DFT results

formula	system	functional	remark	result
H_i in a-In-Mg-O (In:Mg = 5:1)	simulation cell of 145 atoms, sample ID 6	HSE06 + transition-state theory with r2SCAN prefactors	a learned potential made the glass; the activation energy is too high, to judge by measurements on In-Ga-Zn oxides	log10 of the defect diffusivity in cm²/s, charge +1, 100 °C -21.8; log10 of the defect diffusivity in cm²/s, charge +1, 200 °C -17.5; log10 of the defect diffusivity in cm²/s, charge +1, 300 °C -14.6; log10 of the defect diffusivity in cm²/s, charge +1, 400 °C -12.6
a-In-Ga-Zn-O (In:Ga:Zn = 1:4:1) containing an H_i defect	simulation cell of 174 atoms, sample ID 7	r2SCAN + transition-state theory	a learned potential made the glass; the activation energy is too high, to judge by measurements	base-10 logarithm of the defect diffusivity in cm²/s at 100 °C, Fermi energy at the conduction band edge, with trapping at charge -1 -17.9
a-In-Ga-Zn-O (In:Ga:Zn = 1:2:1) containing an H_i defect	simulation cell of 171 atoms, sample ID 8	HISS + transition-state theory with r2SCAN prefactors	a learned potential made the glass; the activation energy is too high, to judge by measurements	base-10 logarithm of the defect diffusivity in cm²/s at 100 °C, Fermi energy at the conduction band edge, with trapping at charge -1 -25.9; base-10 logarithm of the defect diffusivity in cm²/s at 200 °C, Fermi energy at the conduction band edge, with trapping at charge -1 -20.7; base-10 logarithm of the defect diffusivity in cm²/s at 300 °C, Fermi energy at the conduction band edge, with trapping at charge -1 -17.2; base-10 logarithm of the defect diffusivity in cm²/s at 400 °C, Fermi energy at the conduction band edge, with trapping at charge -1 -14.8
O vacancy in amorphous In–Zn–O with a cation ratio In:Zn of 5:1	simulation cell of 174 atoms, sample ID 2	HISS + transition-state theory with r2SCAN prefactors	a learned potential made the glass; not checked against measurements	log10 of the defect diffusivity in cm²/s, charge +2, 100 °C -15.6; log10 of the defect diffusivity in cm²/s, charge +2, 200 °C -12.4; log10 of the defect diffusivity in cm²/s, charge +2, 300 °C -10.4
O-site vacancy in an amorphous InGaZnO4 model cooled at 270 K/ps	simulation cell of 168 atoms, sample ID 8	HSE06 + transition-state theory with r2SCAN prefactors	a learned potential made the glass; not checked against measurements; corrected for the glass's own relaxation	log10 of the defect diffusivity in cm²/s, charge +2, 100 °C -17.2; log10 of the defect diffusivity in cm²/s, charge +2, 200 °C -13.9; log10 of the defect diffusivity in cm²/s, charge +2, 300 °C -11.8; log10 of the defect diffusivity in cm²/s, charge +2, 400 °C -10.4